Calculated properties

Within HISS, Al₇GaC₂O₈ (space group Cm) (remark: doubtful: it includes the strain energy of another functional's geometry) is found to have an energy relative to the composition-weighted average of Al₄CO₄ and Ga₄CO₄ in their Cmc21 forms of 0.597 meV atom⁻¹.